With r2SCAN+rVV10, we obtain for CrIr$_{2}$Rh (I$\bar{4}$m2, no. 119) a mean density of states in a window of roughly ±0.4 eV centred on E$_{F}$ of 0.908 states/eV per atom, a near-E$_{F}$ spin polarization of 17.17 % and a maximum local spin moment of 2.304 μ_B.